{"formula": "ordered Hf0.75Ti0.25O2", "sg": "P2/m, no. 10", "xc": "DFT-PBE", "shortest distance from Ti to its first shell of neighbours [Å]": 1.968, "longest distance from Ti to its first shell of neighbours [Å]": 2.029}
{"formula": "Bi2 Ga1 In1 O6", "sg": "P-6m2, no. 187", "xc": "PBE0@PBE", "calculated smallest direct gap [eV]": 3.828}